formula & space group & system & functional & remark & result \\
\hline
Sc₇WSi₁₆ & C2 & middle pair & r2SCAN+SOC & - & density of states within about 0.4 eV of the Fermi level 0.305 states/eV per atom \\
Pb4S3Te & Cm & neutral H interstitial, 32-atom cell, from the pure elements & PET-MAD-S 1.6 (machine-learned potential) & doubtful: it includes the strain energy of another functional's geometry & formation energy 1.00 eV \\
IrCo₂ & P3̄m1 & Ni_Co (site 4 of 4), 12.5% Ni substitution & HSE06 & not the ground state & net spin moment of the cell 17.38 μB \\
MgAlB₄ & P6/mmm & Sn_Al, 1-in-4 replacement & revTPSS & - & density of states within about 0.4 eV of the Fermi level 0.099 states/eV per atom \\
In2GaAsSb2 & P-4m2 & neutral In-on-As antisite, 24-atom cell & HSE06 & - & calculated gap between filled and empty levels 0.000 eV \\
lanthanum tantalate (001) surface & I4₁/a & thickness t = 11.5 Å & r2SCAN & - & ionization potential 7.12 eV \\
TiTaO₄ (010) surface & P2/c & thickness t = 16.9 Å & PBEsol & - & work function 4.10 eV \\
TaVMoRu & P4mm & W_Mo, 1-in-8 replacement & HSE06 & - & density of states within about 0.4 eV of the Fermi level 0.299 states/eV per atom \\
Cu₂In₂SeS₃ & C2 & - & PBEsol & - & transverse speed of sound in a polycrystal 2.237 km/s; elastic Debye temperature 268.9 K \\
TaMo2S6 & Cm & - & MACE-MPA-0 (machine-learned potential) & doubtful: it includes the strain energy of another functional's geometry & formation energy -0.92 eV/atom \\
LaY₂In₃Se₆ & C2/m & - & HSE06 & - & volume 29.7 Å³/atom \\
HfTaC₂ (101) surface & P4/nmm & thickness t = 9.0 Å & r2SCAN & - & density of states within about 0.2 eV of the Fermi level 0.201 states/eV per atom \\